Simulation summary

We ran DD-PBE0 on HSE06 geometries on the Ptᵢ defect in low quartz (SiO₂) (charge -1, spin 1/2, about C1 symmetry, nucleus: O with 2 Si at 1.60 to 1.63 Å, 3.17 Å from the atom with the most spin) (remark: this charge is never the stable one) and found that its isotropic ¹⁷O hyperfine coupling a is -14.7 MHz, its axial ¹⁷O hyperfine coupling b (A∥ = a + 2b) is -2.24 MHz, its quadrupole coupling eQVzz/h of ¹⁷O is -5.70 MHz and its net spin on the atom (in its Voronoi cell) is 0.021 electrons.